HSE06 predicts that SiO(SO4) [I212121] has a calculated band gap of 7.29 eV.

HSE06 predicts that Rb₂Ge₂O₃ [I2₁3] has a calculated band gap of 2.51 eV.